Simulation summary

Mo4S7Se in Cm, No. 8 by r2SCAN+rVV10 (remark: doubtful) => electron effective mass 0.56 mₑ
AgCdVO4 in Pnma, -3.6% uniaxial strain along [001] by PBE+U => electron effective mass 0.94 mₑ
KLaZr2O6 in Amm2 by rVV10+U (remark: doubtful) => electron effective mass 0.73 mₑ
BiSbTe3, sheet by GGA-PBE => electron effective mass 0.10 mₑ
A-type Y2O3 in P-3m1 by PBE+SOC => electron effective mass 0.80 mₑ
SnHf2O6 in P-3m1, No. 164 by r²SCAN => electron effective mass 0.63 mₑ
CdS in P63mc by GGA-PBEsol => electron effective mass 0.11 mₑ; vs experiment: CdS (phase not stated): electron mass 0.2 m_e (isotropic)
Pb2Cs2Cl3Br3 in Pmm2, No. 25 by r²SCAN (remark: doubtful: the result may have an error that comes from the set-up or the analysis) => electron effective mass 0.26 mₑ